Computed values

We ran GGA-PBE on double perovskite BiLaSr$_2$O$_6$ and found that its mean atomic volume is 16.3 Å3/atom.

When CdEuSi in P6$_3$/mmc is calculated with r2SCAN meta-GGA, the rigidity modulus is 34.4 GPa and the Young modulus is 83 GPa.

We ran GGA-PBE on AlZr$_2$ in Fddd and found that its magnetization M is 0.00 Bohr magnetons per atom.

When TaLu$_3$O$_7$ in C222$_1$ is calculated with the Bethe-Salpeter equation (on r2SCAN's bands), the E$_b$^BSE (lowest singlet exciton) is 0.670 eV, the splitting between the lowest singlet and the lowest bright exciton is 218 meV, the splitting between the lowest singlet and the first non-dark singlet is 218 meV, the total oscillator strength per unit volume of the lowest-energy bright exciton is 0.28 per nm³, the lowest bright exciton oscillator strength for optimally polarised light is 0.8 per nm³ and the singlet–triplet energy gap ΔE$_{ST}$ is 61.7 meV.

We ran r2SCAN meta-GGA on silver trifluoride in P6$_3$22 and found that its ΔH$_f$ is -1.15 eV atom⁻¹.

We ran HSE06 hybrid DFT on NbTl$_3$Te$_4$ in P6$_3$ and found that its calculated VBM–CBM gap is 1.92 eV.

We ran r2SCAN+rVV10 on Cd3Sb2 in P42/nmc and found that its mean atomic volume is 30.3 Å3/atom.

We ran DD-r2SCANH with spin-orbit coupling on AlCsF$_3$ in Fm$\bar{3}$m and found that its DD-r2SCANH minimum direct gap minus fundamental gap is 0.26 eV.

We ran GGA-PBE on Pt7Cu in Fm-3m and found that its crystallographic density D$_x$ is 19.49 g cm⁻³, its ΔE vs. competing phases is -29 meV per atom, its cohesion energy is 5.36 eV atom⁻¹ and its total DOS at the Fermi energy is 1.28 per eV per atom. Experimentally, it has a density of 19.958 g/cm³ (kitagohaite, Ca7Ge type, calculated from X-ray cell).

We ran r2SCAN meta-GGA on Al$_2$PtRh$_2$ in P4/mmm and found that its crystallographic density D$_x$ is 11.00 g cm⁻³, its ΔE vs. competing phases is 68 meV per atom, its cohesion energy is 5.65 eV atom⁻¹ and its total DOS at the Fermi energy is 0.61 per eV per atom.

When FeTlSe$_2$ in C2/m is calculated with HSE06 hybrid DFT, the calculated VBM–CBM gap is 1.81 eV. In experiments on it, the band gap is 0.68 eV (electrical conductivity vs temperature).

When LiMnPd2O6 in C2/m is calculated with r2SCAN+U, the maximum on-site magnetic moment is 2.66 Bohr magnetons, the μ_0M_s is 0.00 T, the abs(P(E$_F$)) is 0.0 % and the energy change from FM to the most stable non-FM ordering is -18 meV per magnetic atom.

We ran r2SCAN+rVV10 on PdTl$_2$Cl$_4$ in P4/mmm and found that its crystallographic density D$_x$ is 5.26 g cm⁻³, its ΔE vs. competing phases is 11 meV per atom and its cohesion energy is 3.07 eV atom⁻¹.

We ran r2SCAN meta-GGA on fergusonite lanthanum niobate in C2/c and found that its crystallographic density D$_x$ is 5.85 g cm⁻³, its ΔE vs. competing phases is -84 meV per atom and its cohesion energy is 7.05 eV atom⁻¹. Experimentally, it has a density of 5.906 g/cm³ (monoclinic, powder, X-ray density, XRD unit cell).

When LiHCO$_3$·H$_2$O in P$\bar{1}$ is calculated with r2SCAN+rVV10, the magnetization M is 0.00 Bohr magnetons per atom.

We ran r2SCAN+rVV10 on TcNbPbKO$_6$ in P4/nmm and found that its mean atomic volume is 12.6 Å3/atom.

We ran r2SCAN+U on GdTiAsO6 in P312 and found that its calculated direct band gap is 3.45 eV.

We ran r2SCAN meta-GGA on MnScC$_2$ in P6$_3$/mmc (no spin) and found that its bulk modulus is 224 GPa.

We ran r2SCAN+U on Ni3F10 in P-1 and found that its maximum on-site magnetic moment is 1.22 Bohr magnetons, its μ_0M_s is 0.16 T, its abs(P(E$_F$)) is 100 % and its energy change from FM to the most stable non-FM ordering is 78 meV per magnetic atom.

We ran r2SCAN+rVV10 on MnLiCsSe$_2$ in I$\bar{4}$m2 and found that its calculated direct band gap is 2.63 eV.

When α-silver antimony sulfide in C2/c is calculated with r2SCAN meta-GGA, the crystallographic density D$_x$ is 5.03 g cm⁻³, the ΔE vs. competing phases is -10 meV per atom and the cohesion energy is 3.09 eV atom⁻¹. Experimentally, it has a density of 5.25 g/cm³ (miargyrite, specific gravity of mineral).

We ran r2SCAN meta-GGA on ordered Hg$_{0.5}$Cd$_{0.5}$O in C2/m and found that its crystallographic density D$_x$ is 8.89 g cm⁻³, its ΔE vs. competing phases is -17 meV per atom and its cohesion energy is 2.66 eV atom⁻¹.

We ran PBEsol+DMFT at 600 K on Mn$_3$Co$_2$LiO$_8$ in C2/m (double counting: following, kelvin: 600) and found that its relative DMFT spectral weight of the magnetic ions at the poorer gap edge (taken as 0 for no gap or a gap set by a wide band) is 8 %.

We ran r2SCAN+rVV10 on CoAgCs$_2$Br$_6$ in Fm$\bar{3}$m and found that its crystallographic density D$_x$ is 5.11 g cm⁻³, its cohesion energy is 3.01 eV atom⁻¹ and its total DOS at the Fermi energy is 0.203 per eV per atom.